DFT results

| formula | theory | remark | reaction barrier measured from the adsorbed reactant [eV] | ETS − E(gas-phase reactant) [eV] |
|---|---|---|---|---|
| loss of one I atom from adsorbed Al(CH3)I2 to the Mo(111) surface, leaving Al(CH3)I* and I* | rev-vdW-DF2 | this method missed its lab check | 0.07 | -3.97 |